Formula, Case, Functional, Remark, "O 1s XPS binding energy shift from the pristine host (initial-state approximation, one atom 4.4 Å away from the defect center) [eV]"
baddeleyite-type HfO2, "Si-Si pair (Si(Hf)–Si(Hf)), charge -2", DFT-r2SCAN, such values missed their lab check, -0.92
baddeleyite (ZrO2), "Ga-Ga pair (Ga(Zr)–Ga(Zr)), charge -2", DFT-r2SCAN, such values missed their lab check, -0.79